Computed values

| Formula | Space group | Functional | Result |
|---|---|---|---|
| Sc4Pd2PtAu | R-3m | r2SCAN meta-GGA | E_f -1.0 eV/atom |
| Pb2HIO6 | P1 | r2SCAN meta-GGA | hole effective mass at 16° from [011] 0.92 m₀; hole effective mass at 4° from [01−1] 2.4 m₀; valence-band hole effective mass at an angle of 16° to the reciprocal axis a* 4.3 m₀ |